DFT results

When NiAgIn<sub>2</sub>(100) surface (Imm2, no. 44) (8.8 Å slab) is calculated with TM, the work function is 4.06 eV.
We ran r2SCAN+rVV10 on PtSCl<sub>2</sub> (P-1, no. 2) (remark: doubtful: two programs disagree under rev-vdW-DF2) and found that its volume is 22.7 Å³ per atom.
We ran GGA-PBEsol on ScPtAg (P4/nmm, no. 129) and found that its lowest optical phonon at the zone centre (negative if imaginary) is 57.45 cm⁻¹.
When a two-dimensional structure of YSI is calculated with SCAN+rVV10, the ionization potential is 6.96 eV.
When CaAg<sub>2</sub>SiS<sub>4</sub> (I222, no. 23) is calculated with GGA-PBEsol, the hole mass (harmonic mean over directions) is 0.350 m_e and the median energy of the optical transitions is 5.121 eV.
We ran HSE on a neutral Al-on-Zn antisite (12-fold site) in Au<sub>2</sub>Zn<sub>2</sub>Al (P2/c, no. 13) (30-atom cell, chemical potentials of the pure elements) (remark: doubtful: it includes the strain energy of another functional's geometry) and found that its formation energy is -0.38 eV.
When Mn<sub>4</sub>GeS<sub>8</sub>(001) surface (F-43m, no. 216) (9.3 Å slab) is calculated with LDA, the work function is 5.00 eV.
We ran OFR2 on a neutral Si-on-Tc antisite in B20 TcSi (32-site supercell) and found that its density of states within about 0.4 eV of the Fermi level is 0.630 states/eV per atom.